First-principles data

Task: estimate the r2SCAN+U result for NiPaIrO6 (P42nm).
Answer: nearest-neighbour bond length d(Ir–O) 1.92 Å, nearest-neighbour bond length d(Ni–O) 2.03 Å and nearest-neighbour bond length d(Pa–O) 2.15 Å